crystal & space group & case & functional & remark & result \\
\hline
LaYSbP & R3m, No. 160 & - & DFT (PBEsol) & without LO-TO splitting & highest phonon wavenumber at q = 0 (without LO–TO splitting) 238 cm-1 \\
Ba2AuN & R-3m & - & MACE-MPA-0 (machine-learned potential) & - & atomic volume 29.0 Å3/atom \\
NaCaHfNbO$_6$ & F$\bar{4}$3m, No. 216 & - & mBJ & doubtful & hole effective mass (harmonic mean over directions) 1.820 m0 \\
In$_9$GaPb$_2$ & P4/mmm, No. 123 & - & BEEF-vdW & - & formation energy from the elements 0.01 eV per atom \\
Ag$_4$Al$_3$GaTe$_8$ & Cm, No. 8 & -3% uniaxial strain parallel to [001] & hybrid DFT (HSE06) & doubtful & theoretical direct band gap 0.468 eV \\
Mg6Pd2AlGa & Pmm2 & -1% uniaxial strain along [010] & DFT (PBEsol) & doubtful & energy relative to the unstrained structure 0.653 meV atom⁻¹ \\
Ca$_2$ZnTe$_3$ & Immm, No. 71 & - & DFT (r2SCAN) & - & hole effective mass (harmonic mean over directions) 0.318 m0 \\
Sr2Zn3Al & P-6m2 & -1% biaxial strain in the (11-20) plane & DFT (r2SCAN) & - & atomic volume 25.2 Å3/atom \\
Ni$_2$PtAl$_3$ & P3m1, No. 156 & (10$\bar{1}$0) plane strained biaxially by +1%, remaining dimensions unchanged & DFT (r2SCAN) & - & nearest-neighbor distance averaged over all atoms 2.480 Å; shortest Ni–neighbor distance in the first coordination shell 2.427 Å; maximum distance from Ni to its first-shell neighbors 2.799 Å \\
InY2Pd3 & P4/mmm & - & PET-OMat-S (machine-learned potential) & - & incompressibility 91 GPa \\
Y$_3$AlO$_6$ & R3, No. 146 & - & WC & - & electron effective mass m* 0.53 m0 \\
O$_2$BrF & Cc, No. 9 & at 2 GPa & rev-vdW-DF2 & - & atomic volume 14.5 Å3/atom \\